First-principles data

rMS-RPBEl predicts that ordered LaIn0.5Ga1.5Al2 (Amm2) has a density of states within about 0.2 eV of the Fermi level of 0.506 states/eV per atom. r2SCAN gives ReAlPb (P4/nmm) a density of states within about 0.2 eV of the Fermi level of 0.561 states/eV per atom. LDA gives TiF (R-3m) (remark: doubtful: the average over energy may be far from the value at the Fermi level itself, and can even change the other way) a density of states within about 0.2 eV of the Fermi level of 0.338 states/eV per atom and a mean Fermi velocity of 1.633 10⁵ m/s. LDA predicts that HfTa2VC3 (R3m) has a density of states within about 0.2 eV of the Fermi level of 0.637 states/eV per atom. vdW-DF-C09 gives ZrTaNbRu3 (P4mm) a density of states within about 0.2 eV of the Fermi level of 0.963 states/eV per atom. WC gives inverse Heusler Mn2RuSn (F-43m) a density of states within about 0.2 eV of the Fermi level of 0.993 states/eV per atom, a mean Fermi velocity of 2.098 10⁵ m/s, a spin polarisation near the Fermi level of -49.28 % and a largest spin moment on one atom of 3.495 μB. WC gives Mg2RuGa3 (R-3m) a density of states within about 0.2 eV of the Fermi level of 0.381 states/eV per atom. BEEF-vdW gives Sc2TiSnN (P4/mmm) a density of states within about 0.2 eV of the Fermi level of 0.876 states/eV per atom. LDA gives NiB (P63/mmc) a density of states within about 0.2 eV of the Fermi level of 0.573 states/eV per atom and a mean Fermi velocity of 3.899 10⁵ m/s. LAK predicts that Sn2Si (Imma) has a density of states within about 0.2 eV of the Fermi level of 0.055 states/eV per atom. LDA gives FeB-type MnB (Pnma) ((100) in-plane biaxial strain of +2%) a density of states within about 0.2 eV of the Fermi level of 0.358 states/eV per atom, a spin polarisation near the Fermi level of 15.37 % and a largest spin moment on one atom of 2.087 μB. PBEsol predicts that Hf2N (I41/amd) (in the Ti2N lattice) has a density of states within about 0.2 eV of the Fermi level of 0.397 states/eV per atom. PBEsol predicts that TiNbCr4 (F-43m) has a density of states within about 0.2 eV of the Fermi level of 0.670 states/eV per atom. r2SCAN predicts that Sr2Au3Ga (Pmm2) has a density of states within about 0.2 eV of the Fermi level of 0.572 states/eV per atom. vdW-DF3-opt1 predicts that ordered Ba0.5Ca0.5Sr2InO (I4/mmm) (shear strain of +3.38% between the [001] and [100] directions) has a density of states within about 0.2 eV of the Fermi level of 0.798 states/eV per atom, an energy relative to the unstrained cell of 3.275 meV/atom and a shear stress of 1.139 GPa. r²SCAN+rVV10 gives In2N (R-3m) (in the Sc2N lattice) a density of states within about 0.2 eV of the Fermi level of 0.254 states/eV per atom. HSE06 predicts that Sb3AlN3P (P3m1) has a density of states within about 0.2 eV of the Fermi level of 0.075 states/eV per atom. MS-PBEl gives YZr2Ni (P4mm) a density of states within about 0.2 eV of the Fermi level of 0.890 states/eV per atom and a mean Fermi velocity of 3.040 10⁵ m/s. LDA predicts that Cu7Si (Fm-3m) has a density of states within about 0.2 eV of the Fermi level of 0.276 states/eV per atom. r2SCAN predicts that 1T-SiTe2 (under biaxial strain of +2.4% in the (0001) plane, other dimensions fixed) has a density of states within about 0.2 eV of the Fermi level of 0.447 states/eV per atom and a mean Fermi velocity of 4.114 10⁵ m/s. SCAN predicts that Sc2AgSi2 (P4/mbm) has a density of states within about 0.2 eV of the Fermi level of 0.448 states/eV per atom. r2SCAN gives Zr2Co2Ag (Immm) (+1.5% biaxial strain in the (001) plane) a density of states within about 0.2 eV of the Fermi level of 0.560 states/eV per atom, a spin polarisation near the Fermi level of -3.09 %, a largest spin moment on one atom of 0.965 μB, an energy relative to the unstrained cell of 4.898 meV/atom and a mean in-plane stress, positive in tension of 3.058 GPa. v2-sregTM gives SrCaAuCu (Amm2) a density of states within about 0.2 eV of the Fermi level of 0.569 states/eV per atom and a mean Fermi velocity of 4.830 10⁵ m/s. PBEsol predicts that Sr2ZnAl3 (Cm) has a density of states within about 0.2 eV of the Fermi level of 0.437 states/eV per atom, a shear modulus (Hill average) of 33.39 GPa, a Young's modulus (Hill average) of 80.77 GPa, a Drude plasma energy (mean over directions) of 3.267 eV, a resistivity times mean free path, ρλ (mean over directions) of 23.18 10⁻¹⁶ Ω m² and a Poisson's ratio (Hill average) of 0.209. r²SCAN+D3(BJ) predicts that SiGe4C (P3m1) (P = 1.5 GPa) has a density of states within about 0.2 eV of the Fermi level of 0.070 states/eV per atom. PBEsol gives ordered Ta1.5Nb0.5Co (Fmm2) a density of states within about 0.2 eV of the Fermi level of 0.840 states/eV per atom, a shear modulus (Hill average) of 81.12 GPa, a Young's modulus (Hill average) of 218.2 GPa, a Poisson's ratio (Hill average) of 0.345, a longitudinal speed of sound in a polycrystal of 4.972 km/s and a transverse speed of sound in a polycrystal of 2.421 km/s. PBEsol gives VSn (P6/mmm) a density of states within about 0.2 eV of the Fermi level of 0.851 states/eV per atom, a Drude plasma energy (mean over directions) of 2.909 eV, a Drude plasma energy (in the basal plane) of 3.277 eV, a Drude plasma energy (along c) of 1.975 eV, a resistivity times mean free path, ρλ (mean over directions) of 15.93 10⁻¹⁶ Ω m² and a resistivity times mean free path, ρλ (in the basal plane) of 12.73 10⁻¹⁶ Ω m². HSE06 gives Zr4CN3 (P-3m1) a density of states within about 0.2 eV of the Fermi level of 0.221 states/eV per atom. mBEEF gives CaScPt2Al (I-4m2) a density of states within about 0.2 eV of the Fermi level of 0.513 states/eV per atom. HSE06 predicts that V2AlC MAX phase ((10-10) in-plane biaxial strain of -1%) has a density of states within about 0.2 eV of the Fermi level of 0.416 states/eV per atom, an energy relative to the unstrained cell of 3.218 meV/atom and a mean in-plane stress, positive in tension of -4.396 GPa. PBEsol gives TiTa2 (I4/mmm) (on the lattice of TiV2) a density of states within about 0.2 eV of the Fermi level of 1.482 states/eV per atom, a mean Fermi velocity of 4.287 10⁵ m/s, a Drude plasma energy (mean over directions) of 8.619 eV, a Drude plasma energy (in the basal plane) of 9.087 eV, a Drude plasma energy (along c) of 7.596 eV and a resistivity times mean free path, ρλ (mean over directions) of 3.599 10⁻¹⁶ Ω m². HSE06 gives YZr5Al4 (P4/mmm) (remark: doubtful: the average over energy may be far from the value at the Fermi level itself, and can even change the other way) a density of states within about 0.2 eV of the Fermi level of 0.715 states/eV per atom.